Simulation summary

Q: What does harmonic transition-state theory on r2SCAN+rVV10//rev-vdW-DF2 give for the reaction cyclo[CH2CHCHCHCHCH]* → C6H6* + H* on Mo/Si-terminated tetragonal MoSi2(110) (remark: the same calculation in rev-vdW-DF2 missed its lab check on barriers)?
A: The log10 of the forward rate constant in s⁻¹ (200 °C) is 5.5, the log10 of the forward rate constant in s⁻¹ (300 °C) is 7.2, the log10 of the forward rate constant in s⁻¹ (400 °C) is 8.4 and the log10 of the backward rate constant in s⁻¹ (300 °C, per site at unit coverages) is 5.1.

Task: estimate the harmonic transition-state theory on r2SCAN+rVV10//rev-vdW-DF2 result for the reaction Rh(acac)3* → Rh(acac)2* + acac* on Rh(111) predosed with 0.6 acac per nm² (1.57 nm² cell, acac: acetylacetonate) (remark: the same calculation in rev-vdW-DF2 missed its lab check on clean surfaces' barriers; an earlier saddle may be higher; the slab's lower magnetic state isn't used; may be too fast, as any rise to the separated fragments isn't counted).
Answer: log10 of the forward rate constant in s⁻¹ (200 °C) -3.9, log10 of the forward rate constant in s⁻¹ (300 °C) -0.8 and log10 of the forward rate constant in s⁻¹ (400 °C) 1.3

Task: estimate the harmonic transition-state theory on optB88-vdW//rev-vdW-DF2 result for the reaction CH3C(CH3)NCCH2* → CH3CCH3* + CH2CN* on Ni/Si-terminated NiSi(010) (axes b < a < c) (remark: the same calculation in rev-vdW-DF2 missed its lab check on barriers).
Answer: log10 of the forward rate constant in s⁻¹ (200 °C) 2.0, log10 of the forward rate constant in s⁻¹ (300 °C) 4.1, log10 of the forward rate constant in s⁻¹ (400 °C) 5.6 and log10 of the backward rate constant in s⁻¹ (300 °C, per site at unit coverages) 1.7

Q: What does harmonic transition-state theory on optB88-vdW//rev-vdW-DF2 give for the cleavage of adsorbed (CH₃)₃CNH₂ to adsorbed (CH₃)₃CNH plus adsorbed H on Mo(110) precovered to 1.1 PhMe per nm² (1.75 nm² cell) (remark: the same calculation in rev-vdW-DF2 missed its lab check on clean surfaces' barriers; may be too fast, as any rise to the separated fragments isn't counted)?
A: The log10 of the forward rate constant in s⁻¹ (200 °C) is 6.9, the log10 of the forward rate constant in s⁻¹ (300 °C) is 7.9 and the log10 of the forward rate constant in s⁻¹ (400 °C) is 8.6.

Task: estimate the harmonic transition-state theory on rev-vdW-DF2 result for the reaction Cu(hfac)(vtms)* → Cu(hfac)* + vtms* on Al-terminated θ-CuAl2(001) precovered with 1.6 CH3CH(CH2)CH3 per nm² (1.83 nm² cell, hfac: hexafluoroacetylacetonate, vtms: vinyltrimethylsilane, SiC5H12) (remark: this method missed its lab check on clean surfaces' barriers; the layer has a lower arrangement that the search missed; the barrier may be too high, as the path starts above the reactants' lowest state; the saddle has no imaginary mode on a rigid slab; the layer rearranges into a lower form than its reference; may be too fast, as any rise to the separated fragments isn't counted).
Answer: log10 of the forward rate constant in s⁻¹ (200 °C) 2.9, log10 of the forward rate constant in s⁻¹ (300 °C) 4.8, log10 of the forward rate constant in s⁻¹ (400 °C) 6.1 and log10 of the reaction probability per collision from the gas (300 °C, if the layer doesn't block it) 0.0

Q: What does harmonic transition-state theory on rev-vdW-DF2 give for the reaction CH3CH(CH3)OH* → CH3C(CH3)OH* + H* on Ru(0001) precovered with 11.8 F per nm² (1.02 nm² cell) (remark: this method missed its lab check on clean surfaces' barriers; the barrier may be too high, as the path starts above the reactants' lowest state; the barrier may be too low, as DFT didn't follow the whole path; may be too fast, as any rise to the separated fragments isn't counted)?
A: The log10 of the forward rate constant in s⁻¹ (200 °C) is 0.1, the log10 of the forward rate constant in s⁻¹ (300 °C) is 2.3 and the log10 of the forward rate constant in s⁻¹ (400 °C) is 4.0.

Task: estimate the harmonic transition-state theory on optB88-vdW//rev-vdW-DF2 result for SiH₄* decomposition to SiH₃* and H* on the (111) face of iridium carrying 1.9 acetylacetonate groups per square nanometer (1.61 nm² cell, acac: acetylacetonate) (remark: the same calculation in rev-vdW-DF2 missed its lab check on clean surfaces' barriers; an adsorbed state may be short-lived; it may split as it lands; the path may rise further; only an estimate, as no saddle converged).
Answer: log10 of the forward rate constant in s⁻¹ (200 °C) 10.0, log10 of the forward rate constant in s⁻¹ (300 °C) 10.3 and log10 of the forward rate constant in s⁻¹ (400 °C) 10.5

Task: estimate the harmonic transition-state theory on r2SCAN+rVV10//rev-vdW-DF2 result for the reaction Al(EtCp)(CH3)2* → Al(CH3)2* + (EtCp)* on Al-terminated RuAl(100) (remark: the same calculation in rev-vdW-DF2 missed its lab check on barriers; an adsorbate's ring lies on the surface, and has nearly left its metal).
Answer: log10 of the forward rate constant in s⁻¹ (200 °C) 6.2, log10 of the forward rate constant in s⁻¹ (300 °C) 7.3 and log10 of the forward rate constant in s⁻¹ (400 °C) 8.0

Task: estimate the harmonic transition-state theory on rev-vdW-DF2 result for the reaction Al(CH3CH(CH2)CH3)(Cp)* → Al(CH3CH(CH2)CH3)* + (Cp)* on Al-terminated NiAl(100) (remark: this method missed its lab check on barriers; an adsorbate's ring lies on the surface, and has nearly left its metal; no saddle, as the path falls straight to the products).
Answer: log10 of the forward rate constant in s⁻¹ (200 °C) 10.4, log10 of the forward rate constant in s⁻¹ (300 °C) 10.9 and log10 of the forward rate constant in s⁻¹ (400 °C) 11.4

Task: estimate the harmonic transition-state theory on RPBE//rev-vdW-DF2 result for AlCl₃I(ads) → AlCl₃(ads) + I(ads) on Al/Cu-terminated η2-CuAl(001) in the b < c < a axis setting.
Answer: log10 of the forward rate constant in s⁻¹ (200 °C) 11.3, log10 of the forward rate constant in s⁻¹ (300 °C) 11.5, log10 of the forward rate constant in s⁻¹ (400 °C) 11.6 and log10 of the backward rate constant in s⁻¹ (300 °C, per site at unit coverages) 6.1

Task: estimate the harmonic transition-state theory on rev-vdW-DF2 result for SiH₂I₂(ads) → SiH₂I(ads) + I(ads) on Si-terminated CoSi₂(111), CH₂CHCH₂-precovered at 6.3 nm⁻² (1.12 nm² cell) (remark: this method missed its lab check on clean surfaces' barriers; the surface itself rearranges; the search may have missed a lower arrangement of the layer; a lower path may have been missed; no saddle, and the path may rise further).
Answer: log10 of the forward rate constant in s⁻¹ (200 °C) -8.9, log10 of the forward rate constant in s⁻¹ (300 °C) -4.9, log10 of the forward rate constant in s⁻¹ (400 °C) -2.1 and log10 of the reaction probability per collision from the gas (300 °C, if the layer doesn't block it) -18.1

Q: What does harmonic transition-state theory on r2SCAN+rVV10//rev-vdW-DF2 give for the elementary step Si₃H₈* → SiH₃SiH₂* + SiH₃* on CoSi(100) (Co/Si termination) precovered with 2.6 acetylacetonate per nm² (1.56 nm² cell, acac: acetylacetonate) (remark: the same calculation in rev-vdW-DF2 missed its lab check on clean surfaces' barriers; an adsorbate has partly split; it may split as it lands; the slab's lower magnetic state isn't used)?
A: The log10 of the forward rate constant in s⁻¹ (200 °C) is 0.8, the log10 of the forward rate constant in s⁻¹ (300 °C) is 2.8 and the log10 of the forward rate constant in s⁻¹ (400 °C) is 4.3.

Q: What does harmonic transition-state theory on optB88-vdW//rev-vdW-DF2 give for the dissociation of adsorbed WO₂Cl₂ into adsorbed WOCl₂ and O on H-covered, Si-terminated tetragonal WSi₂(112) (7.2 H nm⁻²) (1.24 nm² cell) (remark: the same calculation in rev-vdW-DF2 missed its lab check on clean surfaces' barriers; the layer rearranges into a higher form than its reference, and a lower one may exist; may be too fast, as any rise to the separated fragments isn't counted)?
A: The log10 of the forward rate constant in s⁻¹ (200 °C) is 3.0, the log10 of the forward rate constant in s⁻¹ (300 °C) is 4.7 and the log10 of the forward rate constant in s⁻¹ (400 °C) is 5.8.

Task: estimate the harmonic transition-state theory on r2SCAN+rVV10//rev-vdW-DF2 result for the reaction CH3CH2CHC* → CH3CHCHC* + H* on Al-terminated Ni2Al3(10-11) (remark: the same calculation in rev-vdW-DF2 missed its lab check on barriers).
Answer: log10 of the forward rate constant in s⁻¹ (200 °C) 3.2, log10 of the forward rate constant in s⁻¹ (300 °C) 4.9, log10 of the forward rate constant in s⁻¹ (400 °C) 6.1 and log10 of the backward rate constant in s⁻¹ (300 °C, per site at unit coverages) 3.2

Task: estimate the harmonic transition-state theory on optB88-vdW//rev-vdW-DF2 result for Al(CH₃)₂* + ZrI₄* → Al(CH₃)₂I* + ZrI₃* on the Al-terminated D023 ZrAl₃(110) surface (remark: the same calculation in rev-vdW-DF2 missed its lab check on barriers; close to its periodic image, so may depend on the cell's size; only an estimate, as no saddle converged).
Answer: log10 of the forward rate constant in s⁻¹ (200 °C, per site at unit coverages) 6.0, log10 of the forward rate constant in s⁻¹ (300 °C, per site at unit coverages) 7.0, log10 of the forward rate constant in s⁻¹ (400 °C, per site at unit coverages) 7.8 and log10 of the backward rate constant in s⁻¹ (300 °C, per site at unit coverages) 9.5

Task: estimate the harmonic transition-state theory on r2SCAN+rVV10//rev-vdW-DF2 result for the bond scission step c-[C(CO)CCHCHCH]* → c-[CCCHCHCH]* + CO* on Pt(111) (remark: the same calculation in rev-vdW-DF2 missed its lab check on barriers).
Answer: log10 of the forward rate constant in s⁻¹ (200 °C) 3.6, log10 of the forward rate constant in s⁻¹ (300 °C) 5.4, log10 of the forward rate constant in s⁻¹ (400 °C) 6.7 and log10 of the backward rate constant in s⁻¹ (300 °C, per site at unit coverages) 4.6

Task: estimate the harmonic transition-state theory on RPBE//rev-vdW-DF2 result for the reaction Ni(PF3)* → Ni* + PF3* on Ni-terminated δ-Ni2Si(100) (axes b < a < c) precovered with 8.6 SiCl per nm² (1.05 nm² cell) (remark: the layer rearranges into a higher form than its reference, and a lower one may exist; the layer has a lower arrangement that the search missed).
Answer: log10 of the forward rate constant in s⁻¹ (200 °C) 12.5, log10 of the forward rate constant in s⁻¹ (300 °C) 12.7 and log10 of the forward rate constant in s⁻¹ (400 °C) 12.9